| formula | symmetry | theory | shortest distance from Pt to its first shell of neighbours [Å] | longest distance from Pt to its first shell of neighbours [Å] |
|---|---|---|---|---|
| PtPdNi2Ge4 | Pm, #6 | PBEsol | 2.408 | 2.891 |
| WPtS2Se2 | C2/m, #12 | r2SCAN+rVV10 | 2.412 | 2.546 |
| Pt5Pd2NiSi8 | Pm, #6 | PBE | 2.372 | 2.947 |
| PtPd2NiSi4 | Pm | PBE | 2.464 | 2.914 |
| PtPd2Ni5Si8 | Pm, #6 | PBEsol | 2.395 | 2.831 |
| TiPtNi2Si4 | Pm, #6 | LDA | 2.453 | 3.056 |